When a neutral C interstitial (C$_{i}$) in hexagonal Ru$_3$Co in P$\bar{6}$m2, No. 187 (36-atom simulation cell) is calculated with GGA-PBEsol (remark: doubtful), the total spin magnetic moment of the cell is 8.188 μB.
We ran TASK on a Re-on-Y substitution (ReY) in 2H delafossite YCuO$_2$ (1 out of 8) and found that its total spin magnetic moment of the cell is 2 μB and its largest local spin magnetic moment μ$_{spin}$ is 1.959 μB.
When Zn on a lattice site (ZnMn) (site 3 of 4) in cubic Mn in I$\bar{4}$3m, No. 217 (1 out of 29) is calculated with GGA-PBEsol (remark: doubtful: the cells may be in different spin or electronic states, so their differences needn't come from the stated change), the total spin magnetic moment of the cell is 4.099 μB and the largest local spin magnetic moment μ$_{spin}$ is 2.216 μB.
We ran HSE06 on a neutral Al monovacancy (VAl) (site 1 of 4) in trigonal ScInAl$_2$N$_4$ in P3m1, No. 156 (48-atom simulation cell) and found that its total spin magnetic moment of the cell is 3 μB and its largest local spin magnetic moment μ$_{spin}$ is 0.713 μB.
When a Ni-on-Zn substitution (NiZn) (site 2 of 2) in 4H-ZnS (1 out of 16) is calculated with HSE06, the total spin magnetic moment of the cell is 2 μB and the largest local spin magnetic moment μ$_{spin}$ is 1.421 μB.
We ran LDA on an As-on-Si substitution (AsSi) in zircon (ZrSiO$_4$) (1 out of 6) (remark: doubtful) and found that its total spin magnetic moment of the cell is 0.364 μB and its largest local spin magnetic moment μ$_{spin}$ is 0.093 μB.
When a neutral B monovacancy (VB) (site 1 of 2) in tetragonal NpB$_6$ in P4/mmm, No. 123 (28-atom simulation cell) is calculated with r²SCAN (remark: doubtful), the total spin magnetic moment of the cell is 0.000 μB and the largest local spin magnetic moment μ$_{spin}$ is 3.784 μB.
When a Nb-on-Hf substitution (NbHf) (site 1 of 2) in monoclinic Hf$_2$WTiO$_8$ in Pm, No. 6 (1 out of 4) is calculated with r²SCAN (remark: doubtful: the cells may be in different spin or electronic states, so their differences needn't come from the stated change), the total spin magnetic moment of the cell is 2.999 μB.
We ran r²SCAN on a Ti-on-Ga substitution (Ti$_{Ga}$) in hexagonal VGaO$_3$ in P6$_3$/mmc, No. 194 (1 out of 8) and found that its total spin magnetic moment of the cell is 17 μB and its largest local spin magnetic moment μ$_{spin}$ is 1.838 μB.
When an Ag-on-Zn substitution (AgZn) in orthorhombic perovskite ZnGeO$_3$ (1 out of 8) is calculated with GGA-PBEsol, the total spin magnetic moment of the cell is 1 μB and the largest local spin magnetic moment μ$_{spin}$ is 0.416 μB.
We ran GGA-PBEsol on Rb substituting for K (6-fold site) in K3ReH6 in Fm-3m (1 in 12) and found that its total spin magnetic moment of the cell is 8 μB and its largest local spin magnetic moment μ$_{spin}$ is 1.792 μB.
We ran GGA-PBEsol on Re substituting for W in ZnWO4 in P2/c (1 in 4) and found that its total spin magnetic moment of the cell is 1 μB.